Task: estimate the MACE-MPA-0 (machine-learned potential) result for CoFe₃N₄ (No. 25).
Answer: energy relative to the ordered Pc structure -3.559 meV/atom